Computed values

At the rVV10 level, a free-standing 2D crystal of Sn2PtS3Se3 (Cm, #8) (2-layer stack) shows a mean NN distance of 2.570 Å, a thickness excluding van der Waals radii of 9.061 Å and an average spacing between adjacent layers of 5.793 Å.

At the DFT-PBEsol level, Hf on the Nb site (Hf_Nb) in NbReSi (P-62m, #189) (16.7% Hf substitution) shows an a-axis lattice constant of 6.832 Å, a c of 3.309 Å, an average distance from the dopant site to its 11 nearest neighbors of 2.811 Å and a relative change in volume per atom of 0.927 %.